PET-MAD-S 1.6 (machine-learned potential) run on In2AlS4 [I-4] (remark: without LO-TO splitting) finished: highest-frequency Γ mode without LO–TO splitting = 413 cm⁻¹
PET-OMat-S (machine-learned potential) run on Nb₇Co [Im-3m] (remark: without LO-TO splitting) finished: highest-frequency Γ mode without LO–TO splitting = 237 cm⁻¹
DFT-PBEsol run on PtNi3Cu2 [P-3m1] (remark: without LO-TO splitting) finished: highest-frequency Γ mode without LO–TO splitting = 278 cm⁻¹
MACE-MPA-0 (machine-learned potential) run on MnFe₂Ni [P4/mmm] (remark: without LO-TO splitting) finished: highest-frequency Γ mode without LO–TO splitting = 231 cm⁻¹
r2SCAN+D3(BJ) run on C₇H₈Se [P2₁], under 0.5 GPa pressure (remark: without LO-TO splitting) finished: highest-frequency Γ mode without LO–TO splitting = 3205 cm⁻¹
SevenNet-l3i5+D3(BJ) (machine-learned potential) run on ScLuAl₂O₆ [P-3m1] (remark: without LO-TO splitting) finished: highest-frequency Γ mode without LO–TO splitting = 763 cm⁻¹
MACE-MPA-0 (machine-learned potential) run on Hf₂W₂N₃ [Imm2] (remark: without LO-TO splitting) finished: highest-frequency Γ mode without LO–TO splitting = 501 cm⁻¹
MACE-MPA-0 (machine-learned potential) run on MnFe₈Pt₃Pd₄ [P4mm] (remark: without LO-TO splitting) finished: highest-frequency Γ mode without LO–TO splitting = 232 cm⁻¹
DFT-r2SCAN run on TiNi2Ga [P4/mmm], on the lattice of TiNi2Al (remark: without LO-TO splitting) finished: highest-frequency Γ mode without LO–TO splitting = 284 cm⁻¹
DFT-PBEsol run on NaLiZnTe₂ [P3m1] (remark: without LO-TO splitting) finished: highest-frequency Γ mode without LO–TO splitting = 346 cm⁻¹
DFT-PBEsol run on Zr4Co2NiZn [R-3m] (remark: without LO-TO splitting) finished: highest-frequency Γ mode without LO–TO splitting = 222 cm⁻¹
SevenNet-l3i5 (machine-learned potential) run on LaAuCuGa₂ [P4/nmm] (remark: without LO-TO splitting) finished: highest-frequency Γ mode without LO–TO splitting = 206 cm⁻¹
PET-OMat-S (machine-learned potential) run on IrRhNi₄Al₆ [I4mm] (remark: without LO-TO splitting) finished: highest-frequency Γ mode without LO–TO splitting = 366 cm⁻¹
MACE-MPA-0 (machine-learned potential) run on PdCd2 [C2/m] (remark: without LO-TO splitting) finished: highest-frequency Γ mode without LO–TO splitting = 150 cm⁻¹
MACE-MPA-0 (machine-learned potential) run on FeCu3C6N6 [P-31m] (remark: without LO-TO splitting) finished: highest-frequency Γ mode without LO–TO splitting = 2173 cm⁻¹
PET-OMat-S (machine-learned potential) run on Hf₃Ni₃Ge₂Si [P-62m] (remark: without LO-TO splitting) finished: highest-frequency Γ mode without LO–TO splitting = 301 cm⁻¹
SevenNet-l3i5+D3(BJ) (machine-learned potential) run on LiSb3O4Cl2 [Amm2] (remark: without LO-TO splitting) finished: highest-frequency Γ mode without LO–TO splitting = 546 cm⁻¹
PET-OMat-S (machine-learned potential) run on TaMo [Pm-3m] (remark: without LO-TO splitting) finished: highest-frequency Γ mode without LO–TO splitting = 221 cm⁻¹
PET-OMat-S (machine-learned potential) run on FeCu4Ni4 [I4/mmm] (remark: without LO-TO splitting) finished: highest-frequency Γ mode without LO–TO splitting = 251 cm⁻¹
PET-OMat-S (machine-learned potential) run on Mn₂Au₄Zn₃ [C2/m] (remark: without LO-TO splitting) finished: highest-frequency Γ mode without LO–TO splitting = 191 cm⁻¹
rigid-ion Morse (force field) run on Ba4Ge3O10 [I4/mmm] (remark: without LO-TO splitting) finished: highest-frequency Γ mode without LO–TO splitting = 718 cm⁻¹
rVV10 run on MoReS₄ [Pmmn] (remark: without LO-TO splitting) finished: highest-frequency Γ mode without LO–TO splitting = 390 cm⁻¹
DFT-PBEsol run on CaMg₂P₂ [I4/mmm] (remark: without LO-TO splitting) finished: highest-frequency Γ mode without LO–TO splitting = 362 cm⁻¹
MACE-MPA-0 (machine-learned potential) run on Ta₆MoW₄Ru [Imm2] (remark: without LO-TO splitting) finished: highest-frequency Γ mode without LO–TO splitting = 211 cm⁻¹